Crystal	Space group	Theory	Result
LaAg4Si2	Cmmm	r2SCAN meta-GGA	width of the hyperbolic range of photon energy 0.00 eV; chroma C* 2; lightness L* 77; redness a* 0.00; yellowness b* 2; least plasma energy over polarisations 4.60 eV
Mg5FeRh6	Immm	r2SCAN meta-GGA	width of the hyperbolic range of photon energy 0.00 eV; chroma C* 1; lightness L* 80.7; redness a* 0.00; yellowness b* 1; least plasma energy over polarisations 4.43 eV
titanium(II) sulfide (TiS)	P-6m2	r2SCAN+rVV10	width of the hyperbolic range of photon energy 0.00 eV; chroma C* 1; lightness L* 75; redness a* 0.00; yellowness b* -1; share of sunlight that a flat surface absorbs 50 %
Hf5TaFe6	Cmmm	r2SCAN meta-GGA	width of the hyperbolic range of photon energy 0.00 eV; chroma C* 1; lightness L* 76; redness a* 1; yellowness b* -1; least plasma energy over polarisations 3.10 eV
Sc5Bi4Te	I4/m	r2SCAN meta-GGA	width of the hyperbolic range of photon energy 0.00 eV; chroma C* 1; lightness L* 72; redness a* 0.00; yellowness b* -1; least plasma energy over polarisations 3.05 eV
Sc4TeS2	R-3m	r2SCAN+rVV10	width of the hyperbolic range of photon energy 0.00 eV; chroma C* 3; lightness L* 73; redness a* 0.00; yellowness b* 3; least plasma energy over polarisations 1.32 eV
Nb3SiC	Cmcm	r2SCAN+rVV10	width of the hyperbolic range of photon energy 0.00 eV; chroma C* 3; lightness L* 78; redness a* 0.00; yellowness b* 3; least plasma energy over polarisations 2.86 eV
Zr2RhCu	P2_1/m	r2SCAN meta-GGA	width of the hyperbolic range of photon energy 0.00 eV; chroma C* 5; lightness L* 77; redness a* 1; yellowness b* 4; least plasma energy over polarisations 2.86 eV